DFT results

[PBEsol] MgHg2S3 (Cmc21): shear sound speed (polycrystalline) = 1.649 km s⁻¹, elastic-constant Debye temperature T_D = 191.1 K
[PBEsol] ordered Sc0.4In0.2Al0.4N (#12): shear sound speed (polycrystalline) = 5.158 km s⁻¹, elastic-constant Debye temperature T_D = 780.0 K